With HISS, we obtain for fluorine at an interstitial site in monoclinic HfO₂ (overall spin moment 2 μB when the defect charge is +1, 1 μB when it is 0, metastable arrangement when it is 0) (remark: the same atoms are lower as another defect; from an extrapolated curve; such barriers missed their lab check, and real ones can be far lower) a classical capture barrier from the configuration-coordinate curves (electron capture at charge +1) of 2.09 eV and a Marcus capture barrier (electron capture at charge +1) of 2.23 eV.

With HISS, we obtain for a vacancy of Si next to interstitial Li in diamond cubic Si [Fd-3m] (net spin 2 μB at charge -1 and 1 μB at charge -2) (remark: the spin is unsure; from an extrapolated curve; such barriers missed their lab check, and real ones can be far lower) a classical capture barrier from the configuration-coordinate curves (hole capture at charge -2) of 1.91 eV.

With HSE06, we obtain for an osmium-for-gallium substitution in wurtzite GaN [P6₃mc, No. 186] (overall spin moment 1 μB when the defect charge is +2, 0 μB when it is +1) (remark: such barriers missed their lab check, and real ones can be far lower) a classical capture barrier from the configuration-coordinate curves (electron capture at charge +2) of 1.42 eV, a Marcus capture barrier (electron capture at charge +2) of 1.38 eV and a Marcus capture barrier (hole capture at charge +1) of 0.12 eV.

Calculations on a carbon-for-silicon substitution complexed with hydrogen at an interstitial site in β-N₄Si₃ (overall spin moment 1 μB when the defect charge is -2, 0 μB when it is -3, metastable arrangement when it is -2) with HSE06 (remark: one charge is never the lowest (negative U); the carrier changes its orbital on the way; such barriers missed their lab check, and real ones can be far lower) yield a classical capture barrier from the configuration-coordinate curves (electron capture at charge -2) of 0.06 eV, a Marcus capture barrier (electron capture at charge -2) of 0.01 eV and a Marcus capture barrier (hole capture at charge -3) of 0.26 eV.

With HISS, we obtain for a magnesium-for-silicon substitution in quartz (O₂Si) [P3₂21, No. 154] (overall spin moment 1 μB when the defect charge is -1, 0 μB when it is -2) (remark: the carrier changes its orbital on the way; from an extrapolated curve; such barriers missed their lab check, and real ones can be far lower) a classical capture barrier from the configuration-coordinate curves (hole capture at charge -2) of 1.16 eV.